Simulation summary

Compound & Symmetry & Case & Theory & Vacuum work function [eV] \\
\hline
V$_2$WCr$_3$ & Cmmm & (100)-oriented surface, 4.1 Å slab & DFT (r2SCAN) & 4.7 \\
Ta$_3$Mo & - & thin film exposing the (001) face, thickness ≈ 11 Å, indexed as {332} in the underlying cubic cell & DFT (r2SCAN) & 3.9 \\